Calculated properties

Crystal; Symmetry; Functional; Result
LiCe2In3 intermetallic; P63/mmc, no. 194; r2SCAN; "absolute value of the nuclear quadrupole coupling constant of indium 227 MHz; highest-frequency In NQR line 37.1 MHz"
BaLaCuTeSeS; Pnma, no. 62; r2SCAN+rVV10; "absolute value of the nuclear quadrupole coupling constant of sulfur 10.7 MHz; highest-frequency S NQR line 5.38 MHz"
lanthanum copper magnesium sulfide LaCuMgS3; P21/m, no. 11; r2SCAN; "absolute value of the nuclear quadrupole coupling constant of copper 3.90 MHz; highest-frequency Cu NQR line 1.96 MHz; electric field gradient Vzz at Mg -0.57 ×10²¹ V/m²; Mg quadrupolar asymmetry parameter ηQ 0.39; absolute value of the nuclear quadrupole coupling constant of magnesium 2.75 MHz; highest-frequency Mg NQR line 0.802 MHz"
K8I3BrCl4; R-3m; r2SCAN+rVV10; "absolute value of the nuclear quadrupole coupling constant of bromine 25.8 MHz; highest-frequency Br NQR line 12.9 MHz"
CuMg2InS4; I-42m; r2SCAN; "absolute value of the nuclear quadrupole coupling constant of magnesium 0.426 MHz; highest-frequency Mg NQR line 0.128 MHz; electric field gradient Vzz at In 0.75 ×10²¹ V/m²; In quadrupolar asymmetry parameter ηQ 0.00; absolute value of the nuclear quadrupole coupling constant of indium 14.1 MHz; highest-frequency In NQR line 2.35 MHz"
cesium potassium lithium iodide CsK2LiI4; Cmcm, no. 63; r2SCAN+rVV10; "absolute value of the nuclear quadrupole coupling constant of potassium 0.579 MHz; highest-frequency K NQR line 0.292 MHz; electric field gradient Vzz at Li -0.023 ×10²¹ V/m²; Li quadrupolar asymmetry parameter ηQ 0.10; absolute value of the nuclear quadrupole coupling constant of lithium 0.022 MHz; highest-frequency Li NQR line 0.011 MHz"
Au2PdAl; Fmmm; r2SCAN; "absolute value of the nuclear quadrupole coupling constant of aluminum 6.20 MHz; highest-frequency Al NQR line 1.76 MHz"
CsKHgS2; Cmme; r2SCAN+rVV10; "absolute value of the nuclear quadrupole coupling constant of potassium 2.17 MHz; highest-frequency K NQR line 1.08 MHz; electric field gradient Vzz at S 16.5 ×10²¹ V/m²; S quadrupolar asymmetry parameter ηQ 0.05; absolute value of the nuclear quadrupole coupling constant of sulfur 27.6 MHz; highest-frequency S NQR line 13.8 MHz"
Ti2NbV2B6; Cmmm; r2SCAN; "absolute value of the nuclear quadrupole coupling constant of niobium 35.9 MHz; highest-frequency Nb NQR line 5.99 MHz; electric field gradient Vzz at V 2.27 ×10²¹ V/m²; V quadrupolar asymmetry parameter ηQ 0.55; absolute value of the nuclear quadrupole coupling constant of vanadium 2.86 MHz; highest-frequency V NQR line 0.593 MHz"
Ce2CoRu3; R-3m; r2SCAN; "absolute value of the nuclear quadrupole coupling constant of ruthenium 122 MHz; highest-frequency Ru NQR line 33.6 MHz"
C7H9ClN4O4S; P-1; r2SCAN+rVV10; "absolute value of the nuclear quadrupole coupling constant of chlorine 0.826 MHz; highest-frequency Cl NQR line 0.457 MHz"
HfPt5As; P4/mmm; r2SCAN; "absolute value of the nuclear quadrupole coupling constant of arsenic 29.1 MHz; highest-frequency As NQR line 14.6 MHz"